DFT results

[r²SCAN] NiMoTi₂ (space group P4/mmm, No. 123): CIE L* = 84, redness (a*) = -5, CIE 1976 b* coordinate = 5, CIE 1976 a,b chroma = 7